DFT results

| formula | method | remark | effective work function [eV] |
|---|---|---|---|
| largely disordered Mg3Nb on amorphous ZrO2 with 7 O/nm² between them | DFT (r2SCAN) | a learned potential made the glass; this method failed its lab check | 3.398 |
| interface between crystalline Nb3MoC4 and a-Al2O3, with 7 O/nm² at the interface | DFT (r2SCAN) | a learned potential made the glass; this method failed its lab check | 4.810 |